DFT results

Formula & Space group & Method & Formation energy [eV/atom] \\
\hline
NiPuO2(OH)4·2H2O & I4, tetragonal & r²SCAN+rVV10 & -1.42 \\
Sr2SbI & R-3m & r²SCAN+rVV10 & -1.58 \\